[PET-MAD-S 1.6 (machine-learned potential)] tetragonal GaIn5Rh4Ru2 (No. 107), uniaxially strained by +3% along [110], zero transverse strain (remark: without LO-TO splitting): highest optical phonon frequency at Γ = 216 cm⁻¹